DFT (LDA) predicts that KTlBa2Br6 (R3) has a theoretical Eg (direct) of 3.924 eV.

HISS gives ZrS2 (#186) ([11-20] axis strained uniaxially by +3%) a theoretical Eg (direct) of 2.767 eV.

HISS gives BaNiO3 (#186) ([11-20] axis strained uniaxially by -1.5%) a theoretical Eg (direct) of 3.632 eV.

PBEsol0+SOC gives SrHfF6 (#225) a theoretical Eg (direct) of 10.13 eV.